First-principles data

- O-vacancy defect near the interface between Al2O3 and Al0.25Ga0.75N(0001), 3.2 Å into the amorphous Al2O3 from interface 2, the N face, (000-1), of Al0.25Ga0.75N against Al2O3, at a site bonded to 3 Al: r²SCAN (remark: one site in one model; includes a wider rearrangement of the stack; not converged with the cell's size; a lower structure may be missing; the same calculation in HSE06 missed its lab check) thermodynamic charge transition level ε(+2/+1) referenced to the Al0.25Ga0.75N valence band maximum 2.14 eV
- N vacancy near the interface of a Si3N4 layer on the polar faces of Al0.25Ga0.75N, 2.3 Å into the amorphous Si3N4 from interface 2, the N face, (000-1), of Al0.25Ga0.75N against Si3N4, at a site bonded to 3 Si: HISS (remark: one site in one model; includes a wider rearrangement of the stack; the defect moves or rebonds away from this site; not converged with the cell's size; the same calculation in HSE06 missed its lab check) thermodynamic charge transition level ε(+3/-1) referenced to the Al0.25Ga0.75N valence band maximum 3.40 eV